Simulation summary

HfZr2S5Se [P3m1], +6.75% shear strain between [1-100] and [11-20]
functional: PBE+D3(BJ)
calculated band gap: 0.0 eV

BiSb3SeTe5 [R3m], -0.75% uniaxial strain along [001]
functional: PBE+D3(BJ)
remark: doubtful: the gap is so narrow that the bands may be crossed or inverted
calculated band gap: 0.1 eV